Computed values

At the vdW-DF2 level, the (010) surface of S3 Sn1 Te1 W1 in Imm2, #44 (8.7 Å thick) shows an EA of 4.6 eV.